HfF4 surface with (100) orientation, reaction Hf* + 4 F* + 4 Al(CH3)3(g) → Hf vacancy + Hf(CH3)4(g) + 4 AlF(CH3)2(g) at a top Hf atom (originally bonded to 6 F), periodic surface cell, 1.52 nm² in area by ωB97M-V//r2SCAN+rVV10 (remark: r2SCAN+rVV10 missed its lab check on which materials etch) -> overall reaction energy, normalised to the number of atoms removed 4.80 eV
a-Al2O3 surface, F surface density 7.2 nm⁻², reaction Al* + 3 F* + 2 HNMe2(g) → Al vacancy + AlF(NMe2)2(g) + 2 HF(g) at a top Al atom (originally bonded to 2 O and 2 F), periodic surface cell, 1.11 nm² in area by rev-vdW-DF2//r2SCAN+rVV10 (remark: r2SCAN+rVV10 missed its lab check on which materials etch; one patch of a glass that a learned potential made; the surface is metastable, as it has a lower form) -> overall reaction energy, normalised to the number of atoms removed 4.67 eV
surface-chlorinated monoclinic HfO2(-111) (Cl coverage: 9.2 atoms/nm²), reaction Hf* + 4 Cl* + 4 Hacac(g) → Hf vacancy + Hf(acac)4(g) + 4 HCl(g) at a top Hf atom (originally bonded to 4 O and 3 Cl), periodic surface cell, 1.31 nm² in area by ωB97M-V//r2SCAN+rVV10 (remark: r2SCAN+rVV10 missed its lab check on which materials etch; includes the strain of a crowded layer; may include a rearrangement of the surface) -> overall reaction energy, normalised to the number of atoms removed 0.57 eV
HfF4 surface with (100) orientation, reaction Hf* + 4 F* + Zn(C2H5)2(g) → Hf vacancy + HfF3(C2H5)(g) + ZnF(C2H5)(g) at a top Hf atom (originally bonded to 6 F), periodic surface cell, 1.52 nm² in area by ωB97M-V//r2SCAN+rVV10 (remark: r2SCAN+rVV10 missed its lab check on which materials etch) -> overall reaction energy, normalised to the number of atoms removed 4.72 eV
β-Ga2O3(010) slab with a fluorinated surface holding 11.6 F per nm², reaction Ga* + 3 F* + 2 NMe3(g) → Ga vacancy + GaF3(NMe3)2(g) at a top Ga atom (originally bonded to 3 F and 2 O), periodic surface cell, 1.37 nm² in area by ωB97M-V//r2SCAN+rVV10 (remark: not checked against measurements; the surface is metastable, as it has a lower form) -> overall reaction energy, normalised to the number of atoms removed 1.83 eV
α-AlF3(11-20), reaction Al* + 3 F* + Hhfac(g) → Al vacancy + AlF2(hfac)(g) + HF(g) at a top Al atom (originally bonded to 5 F), 1.39 nm² cell by RPBE//r2SCAN+rVV10 (remark: r2SCAN+rVV10 missed its lab check on which materials etch) -> overall reaction energy, normalised to the number of atoms removed 1.58 eV
NiCl2(10-14) with one added NiCl2 unit, reaction Ni* + 2 Cl* + TMEDA(g) → NiCl2(TMEDA)(g) (TMEDA = tetramethylethylenediamine) at the added Ni atom (originally bonded to 4 Cl), 1.44 nm² cell by r2SCAN+rVV10 (remark: not checked against measurements) -> overall reaction energy, normalised to the number of atoms removed -1.02 eV
fluorinated wurtzite ZnO(10-10), with 11.9 F per nm², reaction Zn* + 2 F* + 2 CH3CN(g) → Zn vacancy + ZnF2(CH3CN)2(g) at a top Zn atom (originally bonded to 4 F and 1 O), 1.34 nm² cell by RPBE//r2SCAN+rVV10 (remark: not checked against measurements; the surface is metastable, as it has a lower form) -> overall reaction energy, normalised to the number of atoms removed 0.91 eV